Calculated properties

[r2SCAN] monoclinic ZrO2 [P21/c], Li on Zr's site, net spin 1 μB at charge 0 and 0 μB at charge -1 (remark: the host also self-traps holes; such energies were too low in their lab check): vertical photoionization energy (hole release from charge 0) = 2.19 eV
[HSE06] hexagonal gallium nitride, N_Ga defect, μ_tot(q = -1) = 1 μB, μ_tot(q = -2) = 2 μB (remark: the spin is unsure; such energies were too low in their lab check): vertical photoionization energy (electron release from charge -2) = 1.34 eV, vertical emission energy if radiative (hole capture at charge -2) = 1.87 eV
[HSE06] monoclinic HfO2 [P21/c], Mo on Hf's site, net spin 1 μB at charge -3 and 0 μB at charge -4, in a metastable form at charge -3 (remark: one charge is never the lowest (negative U); such energies were too low in their lab check): vertical photoionization energy (electron release from charge -4) = 1.07 eV
[HISS] silicon-I, Sn_Si-Hᵢ complex, total spin moment of 0 μB in the +1 charge state and 1 μB in the 0 charge state, with a metastable structure in the 0 charge state (remark: one charge is never the lowest (negative U); such values missed their lab check): vertical photoionization energy (electron release from charge 0) = 0.20 eV, vertical emission energy if radiative (hole capture at charge 0) = 1.22 eV, vertical photoionization energy (hole release from charge +1) = 1.38 eV
[HISS] beta-silicon nitride, Siᵢ defect, total spin moment of 1 μB in the -3 charge state and 0 μB in the -4 charge state, with a metastable structure in the -3 charge state (remark: an unsure charge correction; such values missed their lab check): vertical photoionization energy (electron release from charge -4) = 2.13 eV, vertical emission energy if radiative (hole capture at charge -4) = 4.49 eV
[HSE06] HfZrO4 [Pc], Y on Hf's site, net spin 1 μB at charge 0 and 0 μB at charge -1 (remark: the same atoms are lower as another defect; the host also self-traps holes; such energies were too low in their lab check): vertical photoionization energy (hole release from charge 0) = 1.98 eV
[HSE06] bixbyite indium oxide [No. 206], V_In defect, In sublattice position coordinated by 6 O atoms, mean separation 2.19 Å, total spin magnetization 1 μB (charge state 0), 0 μB (charge state -1) (remark: one charge is never the lowest (negative U); a lower electronic state was found; such energies were too low in their lab check): vertical photoionization energy (electron release from charge -1) = 1.88 eV
[r2SCAN] cubic diamond (carbon), Ru_C defect, μ_tot(q = 0) = 0 μB, μ_tot(q = -1) = 1 μB (remark: one charge would lose its carrier to a band; such energies were too low in their lab check): vertical photoionization energy (electron release from charge -1) = 0.27 eV, vertical emission energy if radiative (hole capture at charge -1) = 4.09 eV
[HSE06] β-gallium oxide [No. 12], Fe_Ga defect, Ga sublattice position coordinated by 6 O atoms, mean separation 2.00 Å, total spin magnetization 5 μB (charge state 0), 4 μB (charge state -1) (remark: this level is far from its measurements; such energies were too low in their lab check): vertical photoionization energy (electron release from charge -1) = 1.42 eV
[r2SCAN] Si2N2O [Cmc21], vacancy of Si, net spin 0 μB at charge -2 and 1 μB at charge -3, in a metastable form at charge -2 (remark: a lower electronic state was found; such energies were too low in their lab check): vertical photoionization energy (electron release from charge -3) = 4.16 eV, vertical emission energy if radiative (hole capture at charge -3) = 1.46 eV
[r2SCAN] IGZO [No. 10], Co_Ga defect, cation-ordered structure, total magnetic moment 4 μB for q = 0 and 3 μB for q = -1 (remark: such energies were too low in their lab check): vertical photoionization energy (electron release from charge -1) = 1.08 eV, vertical emission energy if radiative (hole capture at charge -1) = 0.72 eV
[HSE06] hexagonal lanthanum oxide, Y_La defect, μ_tot(q = 0) = 0 μB, μ_tot(q = -1) = 1 μB (remark: such energies were too low in their lab check): vertical photoionization energy (electron release from charge -1) = 1.19 eV
[r2SCAN] CuAu-I ordered InGaAs₂ [No. 115], Ir_Ga defect, μ_tot(q = +1) = 1 μB, μ_tot(q = 0) = 2 μB (remark: the spin is unsure; one charge would lose its carrier to a band; such energies were too low in their lab check): vertical photoionization energy (electron release from charge 0) = 0.10 eV, vertical emission energy if radiative (hole capture at charge 0) = 0.20 eV
[HSE06] α-quartz SiO2 [P3221], Nb on Si's site, net spin 1 μB at charge 0 and 2 μB at charge -1 (remark: such energies were too low in their lab check): vertical photoionization energy (electron release from charge -1) = 2.41 eV, vertical emission energy if radiative (hole capture at charge -1) = 5.41 eV
[r2SCAN] 4H-silicon carbide, S_C defect, h configuration on the C sublattice, M(q = +1) = 1 μ_B, M(q = 0) = 0 μ_B (remark: such energies were too low in their lab check): vertical photoionization energy (electron release from charge 0) = 0.76 eV, vertical emission energy if radiative (hole capture at charge 0) = 1.85 eV
[HISS] zinc-blende SiGe, Pd_Si defect, chemically ordered alloy, total spin moment of 1 μ_B in the -1 charge state and 0 μ_B in the -2 charge state (remark: the spin is unsure; such values missed their lab check): vertical photoionization energy (electron release from charge -2) = 0.28 eV, vertical emission energy if radiative (hole capture at charge -2) = 1.07 eV
[HISS] diamond-cubic germanium, C_Ge-Hᵢ complex, total spin moment of 1 μB in the 0 charge state and 0 μB in the -1 charge state, with a metastable structure in the -1 charge state (remark: such values missed their lab check): vertical photoionization energy (electron release from charge -1) = 0.55 eV, vertical emission energy if radiative (hole capture at charge -1) = 0.51 eV, vertical photoionization energy (hole release from charge 0) = 1.04 eV